Calculated properties

Experimentally, unstrained Al3Ni2 (P-3m1) has a density of 4.9 g/cm³. Experimentally, unstrained Al3Ni2 (D5_13, P-3m1) has a = 4.036, c = 4.897 Å.
Q: What does DFT-PBE give for delta-Al3Ni2 (+0.8% strain applied along the [0001] axis)?
A: The lattice constant a is 4.036 Å, the cell parameter along the c axis is 4.945 Å, the crystallographic density Dx is 4.720 g cm⁻³, the average nearest-neighbour interatomic distance is 2.451 Å, the shortest center-to-vertex distance in the Ni coordination polyhedron is 2.441 Å and the distance from nickel to the furthest atom in its first coordination sphere is 2.746 Å.